* Rb3KBa2Cu2 (P3m1), spin-orbit: if heavy: DFT (r2SCAN) r2SCAN logarithmically averaged phonon energy ħω_log, with the spin-orbit coupling correction if any 6.4 meV, λ × mean-squared phonon energy 14 meV²
* Ti2PoO6 (C2): hybrid DFT (HSE06) theoretical E_g (direct) 3.60 eV, theoretical band-gap energy (incl. SOC) 2.47 eV, ρ 5.91 g/cm3, energy above the lowest-energy combination of other phases 6 meV/atom